Calculations on Mo7Cr8SbF48 [#148] with r2SCAN+U yield a formation enthalpy of -2.89 eV per atom.
Calculations on ScZr2N [P63/mmc] with PBEsol yield a formation enthalpy of -0.96 eV per atom.
With r2SCAN, we obtain for Zr2ZnIn3 intermetallic [#109] a formation enthalpy of -0.40 eV per atom.
With r2SCAN, we obtain for strontium gallate [#62] a formation enthalpy of -2.36 eV per atom.
With r2SCAN, we obtain for DyNi3As2 (dysprosium nickel arsenide) [#12] a formation enthalpy of -0.77 eV per atom.
Calculations on ZrTi15O32 (zirconium titanium oxide) [#115] with r2SCANh yield a formation enthalpy of -3.38 eV per atom.
When ZrB2 (P6/mmm) is measured, the formation enthalpy is -308.78 kJ/mol. With LDA, we obtain for AlB2-type zirconium diboride [#191] a formation enthalpy of -1.08 eV per atom.
Calculations on ScSbS3 [P21/m] with r2SCAN+rVV10 yield a formation enthalpy of -1.22 eV per atom.
With r2SCAN, we obtain for Bi4O7 (bismuth oxide) [#2] a formation enthalpy of -1.20 eV per atom.
With r2SCAN, we obtain for La2Pt4B [P21/m] (no spin) a formation enthalpy of -1.06 eV per atom.
With r2SCAN+U, we obtain for cobalt metaborate [#15] a formation enthalpy of -2.27 eV per atom.
Calculations on Mo2O11P2 [#62] with r2SCAN+U yield a formation enthalpy of -2.13 eV per atom.
Calculations on Mn5Co3 intermetallic [#65] with r2SCAN yield a formation enthalpy of -0.16 eV per atom.
With r2SCAN+rVV10, we obtain for In5Se8 (indium selenide) [#216] a formation enthalpy of -0.59 eV per atom.
With r2SCAN, we obtain for La3Pd4 [R-3] a formation enthalpy of -0.86 eV per atom.
With r2SCAN, we obtain for ScNb3C4 [Cmmm] a formation enthalpy of -0.73 eV per atom.
Calculations on Hf7ZrC4N16 [#156] with r2SCANh yield a formation enthalpy of -1.30 eV per atom.
In experiments on Al6Mn (Cmcm), the formation enthalpy is -21.6 kcal/mol (298 K). With LDA, we obtain for orthorhombic Al6Mn a formation enthalpy of -0.18 eV per atom.
Calculations on SmPtGe2 [Immm] with r2SCAN yield a formation enthalpy of -0.97 eV per atom.
Calculations on Ca16Cr15O48S [#2] with r2SCAN+U yield a formation enthalpy of -2.60 eV per atom.
Calculations on V3Zn intermetallic [#65] with r2SCAN yield a formation enthalpy of -0.04 eV per atom.
Calculations on CdBe15Si16As32 [#82] with r2SCANh yield a formation enthalpy of -0.30 eV per atom.
With HSE06, we obtain for Mg7CdV8O16 (magnesium cadmium vanadium oxide) [#2] a formation enthalpy of -2.51 eV per atom.
With r2SCAN, we obtain for Hf2Ta2C3 (hafnium tantalum carbide) [#166] a formation enthalpy of -0.92 eV per atom.
With HSE06+D3, we obtain for AgHg2AlTe4 (silver mercury aluminum telluride) [#31] a formation enthalpy of -0.28 eV per atom.
With r2SCAN, we obtain for Ag5Au2 intermetallic [#15] a formation enthalpy of -0.05 eV per atom.
With r2SCAN, we obtain for TaNbO4 [C2/m] a formation enthalpy of -2.83 eV per atom.
Calculations on HfTeS [P-3m1] with rev-vdW-DF2 yield a formation enthalpy of -1.21 eV per atom.
With r2SCAN+rVV10, we obtain for potassium tetraiodoaurate [#14] a formation enthalpy of -0.62 eV per atom.
Calculations on CsCuO (cesium copper oxide) [#63] with r2SCAN yield a formation enthalpy of -1.08 eV per atom.
Calculations on Ca3Ag8 intermetallic [#229] with r2SCAN yield a formation enthalpy of -0.21 eV per atom.
With r2SCAN, we obtain for Sc9In3O2 [P-3m1] a formation enthalpy of -1.25 eV per atom.